compound; space group; system; method; remark; result
ordered Mo₀.₅W₀.₅O₂; P4/mmm, #123; -; PBEsol+SOC; doubtful: a missing or small moment may come from starting with too little spin, or none; net magnetic moment 0.0 μB/atom
InGaPAs; Pmm2; -3.6% uniaxial strain along [001]; vdW-DF-C09; -; calculated band gap 0.3 eV
NaLuTe2; R-3m; -; PET-OMAD-S+D3(BJ) (machine-learned potential); -; formation energy -1.1 eV/atom
Ag₂Al₃Co; P4/mmm, #123; constrained to the Ir₂CoAl₃ lattice; PBEsol+DMFT; -; "largest lasting moment of a d shell in the paramagnet 0.264 μB; largest instantaneous moment of a d shell 1.298 μB; mass enhancement of the quasiparticles 1.362"